First-principles data

Q: What does DFT (r2SCAN) give for InGaZnO4 (R3m) with Si on 11.1% of the In sites (1.4×10²¹ cm⁻³) (crystal with Ga and Zn in separate layers, periodic array of neutral dopants, at the undoped r2SCAN lattice, no spin-orbit coupling) (remark: the same calculation in HSE06 missed its lab check)?
A: The Fermi level with the valence band maximum set to zero is 2.942 eV, the upward shift of the absorption onset energy is 1.206 eV, the conduction-electron optical mass m_opt is 0.476 m_0 and the Drude plasma frequency is 1.99 eV.

Task: estimate the TASK on r²SCAN geometries result for InGaZnO4 (R3m) with Si on 25% of the Ga sites (3.1×10²¹ cm⁻³) (crystal with Ga and Zn in separate layers, periodic array of neutral dopants, at the undoped r2SCAN lattice, no spin-orbit coupling) (remark: the same calculation in HSE06 missed its lab check; the Fermi level is uncertain).
Answer: Fermi level with the valence band maximum set to zero 4.410 eV and upward shift of the absorption onset energy 1.748 eV

Task: estimate the TASK on r²SCAN geometries result for 3C-SiC (F-43m) with Te on 1.56% of the Si sites (7.6×10²⁰ cm⁻³) (periodic array of neutral dopants, at the undoped r2SCAN lattice, no spin-orbit coupling) (remark: the same calculation in HSE06 missed its lab check).
Answer: Fermi level with the valence band maximum set to zero 2.526 eV, conduction-electron optical mass m_opt 0.355 m_0 and Drude plasma frequency 2.42 eV

Task: estimate the TASK on r²SCAN geometries result for heavily doped β-Ga2O3 (C2/m) in which Ge occupies 1.67% of the Ga positions (N_Ge = 6.3×10²⁰ cm⁻³) (r2SCAN cell dimensions of the dopant-free crystal, periodic neutral dopants on 4-coordinate sites with O ligands, local point group m, spin-orbit effects excluded) (remark: the same calculation in HSE06 missed its lab check; another form is close in energy, and other methods may prefer it).
Answer: Fermi level with the valence band maximum set to zero 4.750 eV, upward shift of the absorption onset energy 0.699 eV, conduction-electron optical mass m_opt 0.408 m_0 and Drude plasma frequency 1.46 eV

Task: estimate the HSE06 on r²SCAN geometries result for bulk SnO2 (P42/mnm) in which F substitutes for 3.12 mol% of the O (dopant density 1.7×10²¹ cm⁻³) (neutral dopants in a periodic supercell, undoped r2SCAN lattice parameters, without SOC) (remark: this method missed its lab check).
Answer: Fermi level with the valence band maximum set to zero 4.252 eV, upward shift of the absorption onset energy 1.661 eV, conduction-electron optical mass m_opt 0.422 m_0 and Drude plasma frequency 2.37 eV

Task: estimate the HSE06 on r²SCAN geometries result for GaAs (F-43m) with Sn on 3.12% of the Ga sites (6.9×10²⁰ cm⁻³) (periodic array of neutral dopants, at the undoped r2SCAN lattice, no spin-orbit coupling) (remark: this method missed its lab check; the sampled k-points may miss some valleys).
Answer: Fermi level with the valence band maximum set to zero 1.950 eV, upward shift of the absorption onset energy 0.701 eV, conduction-electron optical mass m_opt 0.201 m_0 and Drude plasma frequency 2.17 eV

Task: estimate the DFT (r2SCAN) result for In2O3 (space group Ia-3) with 6.25% of the In atoms replaced by Si (1.9×10²¹ cm⁻³) (ordered array of neutral impurities, 6 nearest-neighbor O, pure host's r2SCAN lattice, local symmetry -3, spin-orbit coupling neglected) (remark: the same calculation in HSE06 missed its lab check; another form is close in energy, and other methods may prefer it).
Answer: Fermi level with the valence band maximum set to zero 3.197 eV, upward shift of the absorption onset energy 1.575 eV, conduction-electron optical mass m_opt 0.479 m_0 and Drude plasma frequency 2.35 eV

Task: estimate the HSE06 on r²SCAN geometries result for Fd-3m Si with [Te_Si] = 1.5×10²¹ cm⁻³ (3.12% of lattice sites) (neutral dopants in a periodic supercell, undoped r2SCAN lattice parameters, without SOC) (remark: this method missed its lab check).
Answer: Fermi level with the valence band maximum set to zero 1.478 eV